{"compound": "AgTi4SnC2", "space_group": "P-6m2", "method": "HSE06", "calculated energy band gap [eV]": 0.00}
{"compound": "SnHfO3", "space_group": "#160", "method": "HSE06", "ΔH_f [eV atom⁻¹]": -2.54}
{"compound": "CaCuAl", "space_group": "#129", "system": "with the lattice vectors of CaPtAl", "method": "r2SCAN+SOC", "density of electronic states g(E) within roughly 0.2 eV on either side of the Fermi level [states/eV per atom]": 0.479}
{"compound": "Cu2ZrP2", "space_group": "#164", "method": "HSE12s+SOC", "calculated energy band gap [eV]": 0.00}
{"compound": "Nb2CSi", "space_group": "#194", "method": "PET-OMAD-S (machine-learned potential)", "elastic modulus C44 [GPa]": 172.8, "Hill-averaged Poisson ratio": 0.276, "polycrystalline longitudinal sound velocity [km s⁻¹]": 7.024, "aggregate shear-wave velocity V_S [km s⁻¹]": 3.909, "Debye temperature (elastic) [K]": 541.5}
{"compound": "ZnSnP2", "space_group": "#115", "system": "ε_biax = +2% in the (001) plane", "method": "vdW-DF3-opt1", "energy difference ΔE with respect to the unstrained lattice [meV/atom]": 5.873, "mean in-plane stress σ_∥ (positive = tensile) [GPa]": 2.070}
{"compound": "TiSiC2", "space_group": "#115", "system": "ε_[110] = -1%, uniaxial", "method": "HSEsol", "calculated energy band gap [eV]": 1.53}
{"compound": "Heusler MgNi2In", "space_group": "#225", "method": "vdW-DF", "volume per atom [Å^3/atom]": 15.2}
{"compound": "LaAgMo2O8", "space_group": "#82", "method": "HSE06", "volume per atom [Å^3/atom]": 14.2}
{"compound": "Ti2Pd2Zn2InAl", "space_group": "#115", "method": "PBEsol", "elastic modulus C33 [GPa]": 156.8, "elastic modulus C44 [GPa]": 68.28, "Hill-averaged Poisson ratio": 0.374, "polycrystalline longitudinal sound velocity [km s⁻¹]": 4.905, "aggregate shear-wave velocity V_S [km s⁻¹]": 2.197, "Debye temperature (elastic) [K]": 296.9}
{"compound": "CaBr2Cl2", "space_group": "#2", "method": "r2SCAN", "hole eff. mass (directional harmonic avg.) [m₀]": 1.743, "Γ-point frequency of the computational cell's topmost phonon branch [cm⁻¹]": 301.4, "mixing enthalpy with respect to P-1 CaCl4 and P-1 CaBr4 [meV/atom]": -11.81}
{"compound": "Be2LiGaSe4", "space_group": "#121", "method": "PBEsol", "Debye temperature (elastic) [K]": 329.4}
{"compound": "Cs3P", "space_group": "#191", "method": "r2SCAN", "ΔH_f [eV atom⁻¹]": -0.20}
{"compound": "MgHg3SeTe3", "space_group": "#160", "system": "ε_biax = -0.8% in the (0001) plane", "method": "PBEsol", "frequency of the lowest Γ-point optical mode (negative values denote imaginary frequencies) [cm⁻¹]": 16.30}
{"compound": "CdZn5Se6", "space_group": "#160", "method": "vdW-DF2", "volume per atom [Å^3/atom]": 26.7}
{"compound": "Sr2OBrI", "space_group": "C2/m", "method": "r2SCAN+D4", "volume per atom [Å^3/atom]": 32.8}